Computed values

[PBE0-D3(BJ)/SMD//B3LYP-D4] aqueous cleavage of the Si-O bond of Si(CH3)-O at a corner of the cage Si4O6, whose other corners bear H (a cluster model of a low-k organosilicate) by acid hydrolysis with H3O⁺, adduct-free direct pathway, 1 M etchant, 3 added explicit waters (remark: this method missed its lab check; the change with temperature is unreliable; probably too high, as the hydronium must stay beside the bond): log₁₀(k_TST/s⁻¹) per bond (80 °C, [etchant] = 1 M) = 0.0, log₁₀(k_TST/s⁻¹) per bond (160 °C, [etchant] = 1 M) = 0.8
[rev-vdW-DF2] adsorbate-free monoclinic ZrO2(-111) surface, ordered monolayer of the sulfonic acid C8H18O3S (R-SO3H → RSO3* + H*, R = octyl, H* on a surface anion), coverage 2.25 molecules nm⁻², 1 per surface cell: number of tail bonds in the gauche conformation = 0 per cell, average number of bonds anchoring the adsorbate to the surface = 2 per molecule, bond length ⟨r(O_mol–Zr_surf)⟩ = 2.25 Å
[HSE06 on r2SCAN+rVV10 geometries] Pca2₁ ZrO2 with 3.12% Ca on cation sites, compensated by vacancies on 1.56% of O sites, (111) film, in-plane biaxial strain +3%, a single quasi-random Zr31CaO63 configuration, best (lowest) unconstrained path found for reversing P in 32 f.u. (remark: not checked against measurements): ΔEsw (switching barrier) = 8.5 meV per formula unit
[scalar-relativistic r2SCAN] isolated neutral Cr–Pb atom pair, for the lowest-energy unrestricted determinant found: S² expectation value at an internuclear distance of 0.3 Å = 2.00, S² expectation value at an internuclear distance of 0.35 Å = 0.00, S² expectation value at an internuclear distance of 0.4 Å = 0.00, S² expectation value at an internuclear distance of 0.45 Å = 0.00, S² expectation value at an internuclear distance of 0.5 Å = 0.49, S² expectation value at an internuclear distance of 0.6 Å = 0.00
[a mean-field microkinetic model on rev-vdW-DF2 (worse than guessing on published processes)] thermal ALD of Al3Ti on Al-terminated Al3Ti(110) from TiCpCl3, then Al(CH3CH(CH2)CH3)3, doses: 10 Pa for 2 s then 100 Pa for 10 s, with 5 s purges (remark: this model missed its lab check; the model has no sink for the precursor's carbon, so any that stays limits growth; no growth of Al3Ti, with solid C favoured; that may be false, as this functional puts deposition too far uphill; the co-reactant alone keeps depositing its own metal; not yet steady): net Al atom uptake per ALD cycle at 300 °C = 0.093 atoms/nm², net Ti atom uptake per ALD cycle at 300 °C = 0.00 atoms/nm²
[CCSD(T)//ωB97X-D3(BJ)] gas-phase dissociative ionization e⁻ + GaCl(NEtMe) → GaCl⁺ + NEtMe + 2 e⁻ (remark: not checked against measurements): thermodynamic threshold (T = 0 K) = 10.84 eV
[LAK with a full core hole on r2SCAN geometries] underdense amorphous InGaZnO4 of density 5.53 g/cm³, O atom (neighbours Ga at 1.83 Å (which has 4 O), Ga at 1.88 Å (4 O), Zn at 2.07 Å (5 O); 3.77 Å from the defect) at an O vacancy (charge 0; the missing O was bonded to 1 In, 2 Ga and 1 Zn; nearest metals Zn at 1.5 Å, Ga at 1.7 Å, Ga at 2.3 Å, In at 2.4 Å and Ga at 3.7 Å) (remark: such values missed their lab check; a learned potential made the glass): ΔE_onset (O K-edge XAS, relative to the same atom without the defect) = -0.47 eV, defect-induced shift of the same atom's O K-edge absorption centroid = 0.09 eV
[rev-vdW-DF2] CH/NiSi(111) adsorption system (Ni/Si-terminated, precovered with 7.8 Si atoms nm⁻²), supercell area of 1.16 nm² (remark: this method missed its lab check on clean surfaces; the surface itself rearranges): formation energy with CH4(g) and H2(g) as reference states = 0.71 eV, shift in adsorption energy vs. the clean surface (positive if weaker) = -0.22 eV
[harmonic transition-state theory on RPBE//rev-vdW-DF2] conversion of RhCl3* + H* to RhCl2* + HCl* on the Si-terminated (011) slab of RhSi in the MnP structure (unit cell with b < a < c) (remark: the saddle is only one stage's, and another may be higher; DFT didn't follow the whole path): log10 k_fwd (s⁻¹ per site, unit coverages) at 200 °C = 4.9, log10 k_fwd (s⁻¹ per site, unit coverages) at 300 °C = 6.4, log10 k_fwd (s⁻¹ per site, unit coverages) at 400 °C = 7.5, log10 of the reverse reaction rate per site in s⁻¹ at unit coverages and 300 °C = 9.4
[ωB97X-D3(BJ)] gaseous WMe5⁺, singlet, cation of: pentamethyltungsten: W partial atomic charge (Hirshfeld) = 0.78 e, least positive Hirshfeld (stockholder) charge on one coordinated methyl group = 0.04 e, q_max (Hirshfeld, single CH3 ligand) = 0.05 e
[DFT-LDA] Pca2₁ HfO2 with 3.12% Ba on cation sites, compensated by vacancies on 1.56% of O sites, zero stress, one Hf31BaO63 special quasirandom structure (SQS): mean static relative permittivity at constant strain = 21.4, static dielectric tensor component ε11 at fixed strain, with 1 along the long axis a = 19.4, constant-strain static dielectric constant, b-axis component = 22.9, low-frequency dielectric constant along [001], the polar axis, at constant strain = 21.9
[RPBE//rev-vdW-DF2] cycloocta-1,5-diene adlayer on Pt(111), 1.69 nm² cell, cod: 1,5-cyclooctadiene (remark: not checked against measurements; lies above a mixture of thinner and denser layers in rev-vdW-DF2): average adsorption energy per adsorbate at a coverage of 2.4 nm⁻² (negative if bound) = -0.16 eV
[GGA-PBEsol] Sn-doped rutile TiO2 (1 Sn replacing Ti in 8 formula units), coherent (101) epitaxy on MoO2, film symmetry P1, undistorted rutile basis, one domain at 0 K with the strain frozen (remark: the same calculation in r2SCAN+rVV10 missed its lab check; for one orientation of the dopants; the cell is polar, so this may be a frozen ferroelectric's response; undoped rutile TiO2 comes out much too soft): large-signal εr (E ⊥ film plane, ±1 MV/cm) = 125, P_ind normal to the film (E = 1 MV/cm, stiffer sense) = 10.66 μC/cm2, energy stored per unit volume at a through-thickness field of 1 MV/cm of the stiffer polarity = 5.21 J/cm³
[r2SCAN+rVV10] bare monoclinic HfO2 (-111) slab, band of the antisymmetric deformation of CH3 bonded to N (the lower in wavenumber of 2 such; 2 modes per cell) at the reacting site after the step SiMe3(NMe2) → SiMe3* + NMe2*, 1.3 nm² surface cell (remark: such values missed their lab check in r2SCAN+rVV10; the product may have lower forms): intensity-weighted average harmonic wavenumber = 1465 cm⁻¹, ω_harm (D in place of H) = 1058 cm⁻¹
[ωB97M-V//ωB97X-D3(BJ)] reactant-complex minimum on the gas-phase potential energy surface for the protolysis TiCl4 + (CH3)3CNH2 → Ti((CH3)3CNH)Cl3 + HCl, singlet spin state (remark: not checked against measurements): ΔH(298 K) relative to separated reactants = -66.5 kJ/mol
[r2SCAN+rVV10 on rescaled r2SCAN geometries] CoAl (Pm-3m), S trapped at a vacancy of Co, S next to 8 Al and 6 Co, including the vacancy's formation, S taken from H2S with release of H2, removed Co referred to the pure element (remark: not checked against measurements; run without spin, though r2SCAN would give the crystal moments): E_sol (no ZPE) = 3.41 eV, solution energy E_sol with r²SCAN ZPE = 3.30 eV
[r2SCAN+rVV10] a-SiO2 slab with 4.1 surface OH per nm², reaction O-[C3H9Si]* + Hf(NO3)4 → O-Hf(NO3)3* + [C3H9Si]NO3 at a full inhibitor layer of (dimethylamino)trimethylsilane (bound by SiMe3(NMe2) + H* → SiC3H9* + C2H7N; 2.8 per nm²), less one molecule per cell,, surface cell area 1.45 nm² (remark: one patch of a glass that a learned potential made; the slab has a lower form): shorter reacting Si–O bond distance at the saddle point = 2.78 Å, longer reacting Si–O bond distance at the saddle point = 2.96 Å, shortest of the 3 reacting Hf–O distances at the transition state = 2.16 Å, reacting hafnium–oxygen distance at the transition state, longest of 3 = 2.27 Å
[r2SCAN+rVV10] wurtzite Ga0.67Sc0.33N(0001) capacitor with N-terminated WN(0001) electrodes under short-circuit boundary conditions, 8-cation-plane alloy film, zigzag-chain minority-cation order, NiAs-type WN strained to match, abrupt contacts, single-domain state (remark: the same calculation in HSE06 missed its lab check; an electrode reconstructed): Schottky barrier for electrons ΦBn (P away from the contact) = 2.97 eV, n-type SBH (polarization into the interface) = 2.50 eV, EF − EV at the interface that the polarisation points away from = 0.47 eV, hole barrier height for polarization directed toward the interface = 0.95 eV
[r2SCAN+rVV10] Cl/Ge(100)-(2×1) with Cl-Ge-Ge-Cl dimers, etch step (*Ge)2(*GeCl)GeCl + HF(g) → (*Ge)2(*GeCl)GeF + HCl(g) (HF replacing Cl), cell area 1.28 nm²: change in outward dipole moment per cell from the initial surface to the transition state = 0.04 e Å, Hirshfeld charge on the reacting Ge atom at the transition state = 0.17 e, Hirshfeld charge on the reacting Cl atom at the transition state = -0.17 e, Hirshfeld charge on the reacting F atom at the transition state = -0.11 e, Hirshfeld charge on the reacting H atom at the transition state = 0.11 e, outward surface dipole change per cell from before to after the step, with any gas-phase product removed = -0.05 e Å
[LDA on r2SCAN+rVV10 geometries] free-standing (011) slab of polar orthorhombic (Pca21) Hf0.5Zr0.5O2 with 8 cation layers, polar along c, Hf and Zr ordered in alternate layers, after adsorption of 1 H2O on each face of the 37 Å² cell (remark: not checked against measurements): bulk energy of the parent phase with respect to monoclinic P21/c bulk = 43.3 meV per cation
[DFT-LDA] 3-layer stack of H-MoTe2 in AbA BcB CaC stacking, planes listed from the bottom, A/B/C for anions, doped via symmetric top and back gates, Fermi-Dirac smearing of 300 K, coordinates frozen, lower vacuum potential subtracted from upper, both extrapolated to halfway between the outermost atoms (remark: the same calculation in r2SCAN+rVV10 missed its lab check): potential step at an n-type carrier density of 3×10¹³ cm⁻² = -68.6 mV
[DD-RSH-CAM] wurtzite indium nitride (P6_3mc, No. 186), P_N (remark: a further charge may be stable; this method missed its lab check): sole stable charge state = 0.00 e
[LAK] N on O's site in a stack of amorphous Al2O3 between Mo(110) electrodes, interface 1, 1.1 Å from the electrode's outermost plane, site bonded to 1 Al and 3 Mo, 8.9×10¹³ /cm² (remark: one site in one model; unstable Bader basins): number of electrons donated to the metal gate by the defect, Bader partitioning = -0.30, nitrogen Bader charge = -1.64 e
[BEEF-vdW on rescaled rev-vdW-DF2 geometries] single Ga_Si defect 3.0 Å beneath the Si-terminated NiSi2(111) surface (remark: the same calculation in rev-vdW-DF2 missed its lab check on pure metals): E_form(Ga_Si) with respect to GaH3(g) − 3/2 H2(g) and solid Si = -1.57 eV, segregation energy ΔE_seg referenced to a like site 4.6 Å beneath the surface (negative values favour this site) = -0.01 eV